Computed values

With optB88-vdW, we obtain for neutral interstitial hydrogen in monoclinic Hf1 Se6 Sn1 Ta1 (Cm) (calculated in a cell of 27 atoms) a density of states within about 0.4 eV of the Fermi level of 0.234 states/eV per atom. Calculations on gallium replacing zinc (12-fold site) in cubic N1 Zn3 Zr3 (Fd$\bar{3}$m) (1 of 12 replaced) with HSE12 yield a density of states within about 0.4 eV of the Fermi level of 0.449 states/eV per atom. Calculations on P substituting for N in K3N (P63/mcm) (1 in 6) with r2SCAN yield a density of states within about 0.4 eV of the Fermi level of 0.774 states/eV per atom. Calculations on a neutral niobium monovacancy in rhombohedral C1 Nb2 Sb1 (R$\bar{3}$m) (calculated in a cell of 28 atoms) with r2SCAN yield a density of states within about 0.4 eV of the Fermi level of 0.523 states/eV per atom. With vdW-DF-cx, we obtain for a neutral platinum monovacancy in monoclinic Ir1 Pt2 S6 (C2/m) (calculated in a cell of 27 atoms) a density of states within about 0.4 eV of the Fermi level of 0.416 states/eV per atom. With r²SCAN+D3(BJ)-ATM, we obtain for rhombohedral In1 Sr1 Zn2 (R3m) a density of states within about 0.4 eV of the Fermi level of 0.436 states/eV per atom. Calculations on neutral interstitial boron in rhombohedral C1 In1 Zr2 (R$\bar{3}$m) (calculated in a cell of 52 atoms) with mTASK yield a density of states within about 0.4 eV of the Fermi level of 0.268 states/eV per atom. With r2SCAN, we obtain for neutral interstitial germanium in tetragonal Cu4 Ge1 P3 Sr2 (P$\bar{4}$m2) (calculated in a cell of 40 atoms) a density of states within about 0.4 eV of the Fermi level of 0.281 states/eV per atom. With r²SCAN+SOC, we obtain for hafnium replacing calcium in tetragonal Ca1 In5 Zn1 (P4/mmm) (1 of 4 replaced) a density of states within about 0.4 eV of the Fermi level of 0.373 states/eV per atom. Calculations on gold replacing palladium in monoclinic Co4 Mn1 Pd1 (P2/m) (1 of 6 replaced) with r2SCAN yield a density of states within about 0.4 eV of the Fermi level of 0.685 states/eV per atom, a spin polarisation near the Fermi level of -59.23 %, a net spin moment of the cell of 68.37 μB and a largest spin moment on one atom of 3.766 μB. With HSE06, we obtain for Sn substituting for Mo in beta-MoB2 (R-3m) (1 in 8) a density of states within about 0.4 eV of the Fermi level of 0.187 states/eV per atom. Calculations on neutral interstitial platinum in tetragonal Ga4 Ir3 Pt1 Sr2 (P$\bar{4}$m2) (calculated in a cell of 30 atoms) with LDA yield a density of states within about 0.4 eV of the Fermi level of 0.380 states/eV per atom. Calculations on zinc replacing silver in tetragonal Ag1 Pt3 (I4/mmm) (1 of 8 replaced) with HSE06 yield a density of states within about 0.4 eV of the Fermi level of 0.745 states/eV per atom. With PBEsol, we obtain for tetragonal Pd1 Rh2 S4 (I4$_1$/amd) a density of states within about 0.4 eV of the Fermi level of 0.577 states/eV per atom. With MS2, we obtain for ZrCuAl (Imma) a density of states within about 0.4 eV of the Fermi level of 0.934 states/eV per atom. Calculations on tin replacing indium (site 2 of 4) in trigonal In4 N3 P1 (P3m1) (1 of 16 replaced) with LDA yield a density of states within about 0.4 eV of the Fermi level of 0.108 states/eV per atom.